According to OFR2, TaCrC (P3m1) (+1.5% biaxial strain in the (11-20) plane) has a density of states within about 0.2 eV of the Fermi energy of 0.469 states/eV per atom and an average v<sub>F</sub> of 3.712 10⁵ m/s. At the PET-OMat-S (machine-learned potential) level, GaHg<sub>2</sub>CuTe<sub>3</sub>S (Cm, no. 8) shows a volume per atom of 30 Å3/atom. At the rVV10 level, HfZrSe2Te2 (Cm) (-1.5% biaxial strain in the (100) plane) (remark: without LO-TO splitting) shows a highest-frequency Γ mode without LO–TO splitting of 222 cm⁻¹. At the r2SCAN level, MgZnGeSe4 (I-4) shows a hole effective mass (harmonic mean over directions) of 0.625 mₑ.